DFT results

At the PBEsol level, CuAsO4 in No. 82 (remark: doubtful) shows a mean electronic dielectric constant ε∞ of 8.097, a Tr(κL)/3 at 300 K of 9.471 W/(m·K), a κL (⊥ c, 300 K) of 11.91 W/(m·K), a κL along the c axis at 300 K of 4.588 W/(m·K), an isotopically pure lattice thermal conductivity κ_pure at 300 K, averaged over x, y and z of 9.494 W/(m·K) and a n_avg (long-wavelength limit, mean over directions) of 2.845.